Simulation summary

Compound & Case & Theory & Remark & Result \\
\hline
the reaction CH2NH* → CH2N* + H* on Al/Cu-terminated θ-CuAl2(101) & - & RPBE//rev-vdW-DF2 & - & transition-state energy relative to the adsorbed reactant 1.51 eV; E$_{a}$,app (from the gas-phase reactant) 0.55 eV \\
Pd monomer at a close-packed step on Al(100) & - & DFT (PBEsol) & the same calculation in r2SCAN+rVV10 missed its lab check on metal adatoms & adsorption energy at the base of the step, with respect to an isolated atom (negative means binding) -5.643 eV \\
dissociation of adsorbed CH$_{3}$CH$_{2}$I into adsorbed CH$_{2}$CH$_{2}$I and H on C$_{2}$H$_{5}$-precovered Ru(0001) (4.9 C$_{2}$H$_{5}$ per nm²) & 1.02 nm² surface supercell & harmonic transition-state theory on optB88-vdW//rev-vdW-DF2 & the same calculation in rev-vdW-DF2 missed its lab check on clean surfaces' barriers; the layer has a lower arrangement that the search missed; the barrier may be too high, as the path starts above the reactants' lowest state; the search may have missed a lower arrangement of the layer; any barrier to entering the layer is left out & log10 of the reactive sticking probability at 300 °C, assuming no blocking by the layer -5.5 \\
gas-phase ligand-exchange reaction MoI$_{4}$ + BCl$_{3}$ → MoClI$_{3}$ + BCl$_{2}$I & - & PW6B95-D3(BJ)//ωB97X-D3(BJ) & not checked against measurements & enthalpy of the transition state at 298 K relative to the separated reactants for step 1 of 2 on the triplet pathway 10.9 kJ/mol \\